First-principles data

Task: estimate the optB88-vdW//rev-vdW-DF2 result for the reaction Ru(cod)(CO)3* → Ru(cyclo[CCH2CH2CHCHCH2CH2CH])(CO)3* + H* on Ru(0001) precovered with 7.5 CO per nm² (1.59 nm² cell, cod: 1,5-cyclooctadiene) (remark: the same calculation in rev-vdW-DF2 missed its lab check on clean surfaces' barriers).
Answer: ETS relative to the gas-phase reactant -2.58 eV and transition-state energy relative to that on the clean surface, both referenced to the gas phase 0.84 eV

Task: estimate the optB88-vdW//rev-vdW-DF2 result for the surface reaction CH3CH2OH* → CH3CHOH* + H* over Mo(110) in the presence of 2.3 adsorbed acac groups per nm² (1.75 nm² cell, acac: acetylacetonate) (remark: the same calculation in rev-vdW-DF2 missed its lab check on clean surfaces' barriers; the layer has a lower arrangement that the search missed; any barrier to entering the layer is left out).
Answer: ETS relative to the gas-phase reactant 0.24 eV

Q: What does r²SCAN+rVV10//rev-vdW-DF2 give for the reaction RhCp(CO)2* → Rh(cyclo[CCHCHCHCH])(CO)2* + H* on Rh(211) precovered with 11.2 H per nm² (supercell area of 1.78 nm²) (remark: the same calculation in rev-vdW-DF2 missed its lab check on clean surfaces' barriers; the barrier may be too low, as DFT didn't follow the whole path; DFT didn't follow the whole path; the saddle is mainly another motion than the bond's breaking; the slab's lower magnetic state isn't used)?
A: The ETS relative to the gas-phase reactant is -3.48 eV.